First-principles data

[r2SCAN+rVV10] ClF3 adsorbed on a free sheet of graphene, coverage 0.77 per nm², intact: min. nonbonded d(Cl···C), Cl in adsorbate, C in surface = 2.88 Å, largest Δd(Cl-F) on adsorption = 0.046 Å